r2SCAN predicts that Cu on Nb's site in B-Nb2O5 [C2/c] (remark: the spin is unsure) has a local moment on the Cu atom (charge -3, in its PAW sphere) of 0.71 μB.